Task: estimate the HSE06 hybrid DFT result for WPd3 [P6_3/mmc, no. 194] (same cell size and shape as WRh3) (remark: without LO-TO splitting).
Answer: top zone-centre optical mode 256 cm^-1

Q: What does r2SCAN meta-GGA give for GaSbO4 [P21/c] (remark: without LO-TO splitting)?
A: The top zone-centre optical mode is 804 cm^-1.

Task: estimate the GGA-PBEsol result for Ba2SrCu3O6 [C2/m, no. 12] (remark: without LO-TO splitting).
Answer: top zone-centre optical mode 465 cm^-1

Q: What does AM05 give for FeAl [Pm-3m, no. 221] (remark: without LO-TO splitting)?
A: The top zone-centre optical mode is 365 cm^-1.

Task: estimate the MACE-MPA-0 (machine-learned potential) result for ScAgZn2 [F-43m, no. 216] (remark: without LO-TO splitting).
Answer: top zone-centre optical mode 195 cm^-1

Task: estimate the r2SCAN meta-GGA result for La5SbP4 [Immm, no. 71] (remark: without LO-TO splitting).
Answer: top zone-centre optical mode 268 cm^-1

Q: What does HSE06 hybrid DFT give for AuNi3 [Pm-3m] (remark: without LO-TO splitting)?
A: The top zone-centre optical mode is 256 cm^-1.

Task: estimate the r²SCAN+D3(BJ) result for TiSnPtS6 [P3m1, no. 156] (same cell size and shape as HfSnPtS6) (remark: without LO-TO splitting).
Answer: top zone-centre optical mode 367 cm^-1

Q: What does r²SCAN+D3(BJ) give for N3Cl [Cmc2_1, no. 36] (at 4 GPa) (remark: without LO-TO splitting)?
A: The top zone-centre optical mode is 2198 cm^-1.

Task: estimate the r2SCAN meta-GGA result for LaBiO2S [P3m1] (remark: without LO-TO splitting).
Answer: top zone-centre optical mode 405 cm^-1

Q: What does DFT-LDA give for GeSnS3Te [P3m1, no. 156] (remark: without LO-TO splitting)?
A: The top zone-centre optical mode is 342 cm^-1.

Task: estimate the GGA-PBEsol result for NbVO5 [P4/nmm, no. 129] (at 3 GPa) (remark: without LO-TO splitting).
Answer: top zone-centre optical mode 991 cm^-1